Within harmonic transition-state theory on optB88-vdW//rev-vdW-DF2, the reaction Ru(cymene)(chd)* → Ru(cymene)* + chd* on Ru(10-15) precovered with 5.9 NH per nm² (1.69 nm² cell, chd: 1,3-cyclohexadiene, cymene: p-cymene) (remark: the same calculation in rev-vdW-DF2 missed its lab check on clean surfaces' barriers; the layer rearranges into a higher form than its reference, and a lower one may exist; the search may have missed a lower arrangement of the layer; may be too fast, as any rise to the separated fragments isn't counted) is found to have a log₁₀ of the reaction probability per gas-surface collision at 300 °C, without blocking by the layer of 0.0.

the elementary step MoF6* → MoF5* + F* on CO-covered Mo(110) with 10.7 preadsorbed CO per nm² (slab cell with a surface area of 1.12 nm²) was studied in harmonic transition-state theory on rev-vdW-DF2 (remark: this method missed its lab check on clean surfaces' barriers; any barrier to entering the layer is left out; may be too fast, as any rise to the separated fragments isn't counted), where its log₁₀ of the reaction probability per gas-surface collision at 300 °C, without blocking by the layer equals -5.2.

the cleavage of HCHO* into CH2* and O* on the (111) face of iridium predosed with 2.5 Me-amd per square nanometre (1.61 nm² cell, Me-amd: N,N'-dimethylacetamidinate) was studied in harmonic transition-state theory on rev-vdW-DF2 (remark: this method missed its lab check on clean surfaces' barriers; any barrier to entering the layer is left out), where its log₁₀ of the reaction probability per gas-surface collision at 300 °C, without blocking by the layer equals -4.1.